First-principles data

We ran HSE on KTaSiO5 (Pba2) and found that its calculated bandgap is 4.92 eV.